Calculations on Al_Zr-W_Hf in HfZrO4 (hafnium zirconate) in Pc, No. 7 (polar orthorhombic phase, Hf and Zr in alternate (001) planes, charge -2, spin 3/2, about C1 symmetry, nucleus: Hf with 7 O at 2.05 to 2.23 Å, 3.44 Å from the atom with the most spin) with DD-PBE0 on HSE06 geometries (remark: hardly checked against measurements for such a metal; the isotropic part lacks core polarization) yield an isotropic hyperfine coupling constant of ¹⁷⁷Hf of 5.67 MHz and a ¹⁷⁷Hf anisotropic hyperfine parameter b (A∥ = a + 2b) of 0.24 MHz. With DD-PBE0 on HSE06 geometries, we obtain for the point defect Cu_Hf in zircon-type hafnium(IV) silicate (charge -1, spin 1, about C2v symmetry, nucleus: Hf with 8 O at 2.12 to 2.29 Å, 3.45 Å from the atom with the most spin, mean of 2 alike) (remark: hardly checked against measurements for such a metal; the isotropic part lacks core polarization) an isotropic hyperfine coupling constant of ¹⁷⁷Hf of -3.64 MHz and a ¹⁷⁷Hf anisotropic hyperfine parameter b (A∥ = a + 2b) of 0.19 MHz. With DD-PBE0 on HSE06 geometries, we obtain for In_Hf-Cu_i in monoclinic hafnium(IV) oxide in P21/c, No. 14 (charge -1, spin 1/2, about C1 symmetry, nucleus: Hf with 7 O at 2.07 to 2.28 Å and 1 Cu at 2.69 Å, 2.69 Å from the atom with the most spin) (remark: hardly checked against measurements for such a metal; this charge is never the stable one; the orbital term is left out, and may be large; the isotropic part lacks core polarization) an isotropic hyperfine coupling constant of ¹⁷⁷Hf of 0.36 MHz and a ¹⁷⁷Hf anisotropic hyperfine parameter b (A∥ = a + 2b) of 3.53 MHz.